Q: What does r2SCAN give for WZ aluminium arsenide (+1.2% [0001] uniaxial strain)?
A: The energy difference ΔE with respect to the unstrained lattice is 1.505 meV per atom and the stress along the uniaxial loading direction (positive for tension) is 1.770 GPa.

Task: estimate the r2SCAN result for rhombohedral ordered Ga₀.₂₅Al₀.₇₅As₀.₂₅Sb₀.₇₅ (#160) (-1.5% [11̄00] uniaxial strain).
Answer: energy difference ΔE with respect to the unstrained lattice 1.801 meV per atom and stress along the uniaxial loading direction (positive for tension) -1.389 GPa